{"compound": "hexagonal Sc4CsAs2Te3", "space_group": "P-6m2, #187", "method": "r2SCAN+rVV10", "mean surface energy of the equilibrium shape [J/m²]": 0.65, "share of the equilibrium shape on its main form of face [%]": 39, "flatness of the equilibrium shape": 1.34, "elongation of the equilibrium shape": 1, "formation energy of a 5 nm particle [eV per atom]": -1.358}
{"compound": "Si", "space_group": "P42/ncm", "observed": "Si (Fd-3m): surface energy = 1.24 J/m² (single crystal, solid-vapour)", "method": "r²SCAN", "mean surface energy of the equilibrium shape [J/m²]": 1.39, "share of the equilibrium shape on its main form of face [%]": 39, "flatness of the equilibrium shape": 1.03, "elongation of the equilibrium shape": 1, "sphericity of the equilibrium shape": 0.97, "formation energy of a 5 nm particle [eV per atom]": 0.281}
{"compound": "trigonal PbTlZr2Hf4B10", "space_group": "P3m1, #156", "method": "r²SCAN", "mean surface energy of the equilibrium shape [J/m²]": 0.89, "share of the equilibrium shape on its main form of face [%]": 76, "flatness of the equilibrium shape": 6.77, "elongation of the equilibrium shape": 1}
{"compound": "Rb2ZnBeFeTe4", "space_group": "C2/c", "method": "r2SCAN+rVV10", "mean surface energy of the equilibrium shape [J/m²]": 0.36, "share of the equilibrium shape on its main form of face [%]": 34, "flatness of the equilibrium shape": 1.05, "elongation of the equilibrium shape": 1.05, "sphericity of the equilibrium shape": 0.92, "formation energy of a 5 nm particle [eV per atom]": -0.602}
{"compound": "trigonal Al2CdB3", "space_group": "P-3m1, #164", "method": "r²SCAN", "mean surface energy of the equilibrium shape [J/m²]": 0.55, "share of the equilibrium shape on its main form of face [%]": 66, "flatness of the equilibrium shape": 4.24, "elongation of the equilibrium shape": 1, "sphericity of the equilibrium shape": 0.67, "formation energy of a 5 nm particle [eV per atom]": 0.098}
{"compound": "BaGe6", "space_group": "R-3m", "method": "r2SCAN+rVV10", "remark": "with most of the surface rearranged", "mean surface energy of the equilibrium shape [J/m²]": 0.85, "share of the equilibrium shape on its main form of face [%]": 39, "flatness of the equilibrium shape": 1, "elongation of the equilibrium shape": 1.12, "sphericity of the equilibrium shape": 0.96, "formation energy of a 5 nm particle [eV per atom]": -0.037}
{"compound": "monoclinic Mo12In3RbSe5S7", "space_group": "Pm, #6", "method": "r2SCAN+rVV10", "mean surface energy of the equilibrium shape [J/m²]": 0.37, "share of the equilibrium shape on its main form of face [%]": 29, "flatness of the equilibrium shape": 1.01, "elongation of the equilibrium shape": 4.61, "sphericity of the equilibrium shape": 0.72, "formation energy of a 5 nm particle [eV per atom]": -0.560}
{"compound": "Na2WO4", "space_group": "Fddd", "method": "r²SCAN", "mean surface energy of the equilibrium shape [J/m²]": 0.20, "share of the equilibrium shape on its main form of face [%]": 48, "flatness of the equilibrium shape": 1.74, "elongation of the equilibrium shape": 1.35, "sphericity of the equilibrium shape": 0.83, "formation energy of a 5 nm particle [eV per atom]": -2.265}
{"compound": "Cu2HgSiTe4", "space_group": "Pnma", "method": "r2SCAN+rVV10", "mean surface energy of the equilibrium shape [J/m²]": 0.35, "share of the equilibrium shape on its main form of face [%]": 42, "flatness of the equilibrium shape": 1.17, "elongation of the equilibrium shape": 1.08, "sphericity of the equilibrium shape": 0.90, "formation energy of a 5 nm particle [eV per atom]": -0.014}
{"compound": "tetragonal ZrHf2Ge3Sb2Te", "space_group": "P4/nmm, #129", "method": "r2SCAN+rVV10", "mean surface energy of the equilibrium shape [J/m²]": 0.62, "share of the equilibrium shape on its main form of face [%]": 69, "flatness of the equilibrium shape": 4.56, "elongation of the equilibrium shape": 1, "sphericity of the equilibrium shape": 0.65, "formation energy of a 5 nm particle [eV per atom]": -0.523}
{"compound": "trigonal Cu10Ni5BN", "space_group": "P3m1, #156", "method": "r²SCAN", "mean surface energy of the equilibrium shape [J/m²]": 0.56, "share of the equilibrium shape on its main form of face [%]": 80, "flatness of the equilibrium shape": 7.6, "elongation of the equilibrium shape": 1, "sphericity of the equilibrium shape": 0.50, "formation energy of a 5 nm particle [eV per atom]": 0.014}
{"compound": "monoclinic Mg19Sb13", "space_group": "P2/m, #10", "method": "r2SCAN+rVV10", "mean surface energy of the equilibrium shape [J/m²]": 0.28, "share of the equilibrium shape on its main form of face [%]": 56, "sphericity of the equilibrium shape": 0.76, "formation energy of a 5 nm particle [eV per atom]": -0.283}
{"compound": "tetragonal ZnKN", "space_group": "I4/mmm, #139", "method": "r2SCAN+rVV10", "mean surface energy of the equilibrium shape [J/m²]": 0.35, "share of the equilibrium shape on its main form of face [%]": 67, "flatness of the equilibrium shape": 1, "elongation of the equilibrium shape": 1.16, "sphericity of the equilibrium shape": 0.84, "formation energy of a 5 nm particle [eV per atom]": -0.033}
{"compound": "tetragonal GaKTe2", "space_group": "I4/mcm, #140", "method": "r2SCAN+rVV10", "mean surface energy of the equilibrium shape [J/m²]": 0.35, "share of the equilibrium shape on its main form of face [%]": 46, "flatness of the equilibrium shape": 1, "elongation of the equilibrium shape": 1.46, "sphericity of the equilibrium shape": 0.95, "formation energy of a 5 nm particle [eV per atom]": -0.752}
{"compound": "orthorhombic In2Zr2Si3Te", "space_group": "Cmcm, #63", "method": "r2SCAN+rVV10", "mean surface energy of the equilibrium shape [J/m²]": 0.76, "share of the equilibrium shape on its main form of face [%]": 58, "flatness of the equilibrium shape": 2.9, "elongation of the equilibrium shape": 1.06, "sphericity of the equilibrium shape": 0.76, "formation energy of a 5 nm particle [eV per atom]": -0.432}
{"compound": "trigonal Sc2CsS3", "space_group": "P-3m1, #164", "method": "PBEsol", "mean surface energy of the equilibrium shape [J/m²]": 0.38, "share of the equilibrium shape on its main form of face [%]": 80, "flatness of the equilibrium shape": 1.25, "elongation of the equilibrium shape": 1, "sphericity of the equilibrium shape": 0.84, "formation energy of a 5 nm particle [eV per atom]": -1.771}
{"compound": "tetragonal In4AuCs", "space_group": "P4/nmm, #129", "method": "r2SCAN+rVV10", "mean surface energy of the equilibrium shape [J/m²]": 0.29, "share of the equilibrium shape on its main form of face [%]": 62, "flatness of the equilibrium shape": 3.16, "elongation of the equilibrium shape": 1, "sphericity of the equilibrium shape": 0.74, "formation energy of a 5 nm particle [eV per atom]": -0.166}
{"compound": "hexagonal Fe4YB", "space_group": "P6/mmm, #191", "method": "r²SCAN", "mean surface energy of the equilibrium shape [J/m²]": 2.21, "share of the equilibrium shape on its main form of face [%]": 39, "flatness of the equilibrium shape": 1, "elongation of the equilibrium shape": 1.1, "sphericity of the equilibrium shape": 0.97, "formation energy of a 5 nm particle [eV per atom]": 0.061}
{"compound": "hexagonal Hf18C12Te5", "space_group": "P-62m, #189", "method": "r²SCAN", "remark": "with most of the surface rearranged", "mean surface energy of the equilibrium shape [J/m²]": 0.58, "share of the equilibrium shape on its main form of face [%]": 80, "elongation of the equilibrium shape": 1}
{"compound": "thortveitite-type Ca2As2O7", "space_group": "C2/m, #12", "method": "r²SCAN", "mean surface energy of the equilibrium shape [J/m²]": 0.74, "share of the equilibrium shape on its main form of face [%]": 41, "flatness of the equilibrium shape": 1.1, "elongation of the equilibrium shape": 1.08, "sphericity of the equilibrium shape": 0.92, "formation energy of a 5 nm particle [eV per atom]": -2.182}
{"compound": "orthorhombic Nb2O5", "space_group": "Pmmn, #59", "method": "r²SCAN", "mean surface energy of the equilibrium shape [J/m²]": 0.76, "share of the equilibrium shape on its main form of face [%]": 27, "flatness of the equilibrium shape": 1.05, "elongation of the equilibrium shape": 1.18, "sphericity of the equilibrium shape": 0.91, "formation energy of a 5 nm particle [eV per atom]": -2.792}
{"compound": "tetragonal Mn2LiKAs2", "space_group": "P4/nmm, #129", "method": "r²SCAN", "mean surface energy of the equilibrium shape [J/m²]": 0.28, "share of the equilibrium shape on its main form of face [%]": 75, "flatness of the equilibrium shape": 5.31, "elongation of the equilibrium shape": 1, "sphericity of the equilibrium shape": 0.59, "formation energy of a 5 nm particle [eV per atom]": -0.623}
{"compound": "trigonal SnPbGa3Hf10C6", "space_group": "P3m1, #156", "method": "r²SCAN", "mean surface energy of the equilibrium shape [J/m²]": 0.85, "share of the equilibrium shape on its main form of face [%]": 69, "flatness of the equilibrium shape": 4.09, "elongation of the equilibrium shape": 1, "sphericity of the equilibrium shape": 0.65, "formation energy of a 5 nm particle [eV per atom]": -0.673}
{"compound": "trigonal Tl3Si26", "space_group": "P-3m1, #164", "method": "r2SCAN+rVV10", "mean surface energy of the equilibrium shape [J/m²]": 0.72, "share of the equilibrium shape on its main form of face [%]": 67, "flatness of the equilibrium shape": 3.75, "formation energy of a 5 nm particle [eV per atom]": 0.217}
{"compound": "orthorhombic ScRbF4", "space_group": "Cmc21, #36", "system": "face: (2 0 1)", "method": "r²SCAN", "mean surface energy of the equilibrium shape [J/m²]": 0.28}
{"compound": "tetragonal Co6Gd2Ba2B6Br", "space_group": "I4/mmm, #139", "method": "r²SCAN", "mean surface energy of the equilibrium shape [J/m²]": 0.67, "share of the equilibrium shape on its main form of face [%]": 71, "flatness of the equilibrium shape": 5.22, "elongation of the equilibrium shape": 1, "sphericity of the equilibrium shape": 0.61, "formation energy of a 5 nm particle [eV per atom]": -0.440}
{"compound": "Na2Ga2SiSe6", "space_group": "I4/mcm", "method": "r2SCAN+rVV10", "mean surface energy of the equilibrium shape [J/m²]": 0.34, "share of the equilibrium shape on its main form of face [%]": 51, "flatness of the equilibrium shape": 1, "elongation of the equilibrium shape": 2.8, "sphericity of the equilibrium shape": 0.82, "formation energy of a 5 nm particle [eV per atom]": -0.804}
{"compound": "tetragonal Nb11Ba4RbO22", "space_group": "P4/mmm, #123", "method": "r²SCAN", "mean surface energy of the equilibrium shape [J/m²]": 0.34, "share of the equilibrium shape on its main form of face [%]": 80, "flatness of the equilibrium shape": 7.96, "elongation of the equilibrium shape": 1, "formation energy of a 5 nm particle [eV per atom]": -2.721}
{"compound": "rhombohedral V2Sr3O8", "space_group": "R-3, #148", "method": "r²SCAN", "mean surface energy of the equilibrium shape [J/m²]": 0.74, "share of the equilibrium shape on its main form of face [%]": 41, "flatness of the equilibrium shape": 1.06, "elongation of the equilibrium shape": 1, "sphericity of the equilibrium shape": 0.95, "formation energy of a 5 nm particle [eV per atom]": -3.044}
{"compound": "trigonal Zn3Pt4Ba5K3C12P", "space_group": "P3m1, #156", "method": "r2SCAN+rVV10", "mean surface energy of the equilibrium shape [J/m²]": 0.48, "share of the equilibrium shape on its main form of face [%]": 72, "flatness of the equilibrium shape": 4.98, "elongation of the equilibrium shape": 1, "sphericity of the equilibrium shape": 0.62, "formation energy of a 5 nm particle [eV per atom]": -0.278}
{"compound": "tetragonal ZnP2", "space_group": "P41212, #92", "method": "r²SCAN", "mean surface energy of the equilibrium shape [J/m²]": 0.77, "share of the equilibrium shape on its main form of face [%]": 45, "flatness of the equilibrium shape": 1.23, "elongation of the equilibrium shape": 1, "sphericity of the equilibrium shape": 0.92, "formation energy of a 5 nm particle [eV per atom]": -0.208}
{"compound": "rhombohedral Gd4PbSe3", "space_group": "R-3m, #166", "method": "r2SCAN+rVV10", "mean surface energy of the equilibrium shape [J/m²]": 0.71, "share of the equilibrium shape on its main form of face [%]": 100, "flatness of the equilibrium shape": 1, "elongation of the equilibrium shape": 1, "sphericity of the equilibrium shape": 0.81, "formation energy of a 5 nm particle [eV per atom]": -1.523}